DFT results

Q: What does r2SCAN give for the N-Te pair (Nᵢ–Te_Si) in diamond cubic elemental silicon (q = +1) (remark: such values missed their lab check; one k-point can split like atoms by about 0.3 eV; the frozen core may make Si's shifts 10 to 20% too large)?
A: The initial-state Si 2p ΔBE referenced to the defect-free host (1 atom, distance to defect center 4.4 Å, algebraic minimum over 2 nonequivalent sites at that distance) is 0.16 eV, the initial-state Si 2p core-level binding energy shift relative to the pristine crystal for an atom 4.4 Å from the defect center (higher value of 2 inequivalent site types at that distance) is 0.72 eV, the initial-state contribution to the Si 2p XPS binding-energy shift from the pristine crystal, averaged over 2 atoms 4.5 Å from the defect centre is 0.37 eV, the initial-state contribution to the Si 2p XPS binding-energy shift from the pristine crystal, averaged over 2 atoms 4.8 Å from the defect centre is -0.06 eV, the initial-state contribution to the Si 2p XPS binding-energy shift from the pristine crystal, averaged over 2 atoms 5.0 Å from the defect centre is 0.35 eV and the initial-state shift in Si 2p core-electron binding energy (ΔCEBE) from its perfect-crystal value, for a single atom 5.5 Å from the defect center is 0.18 eV.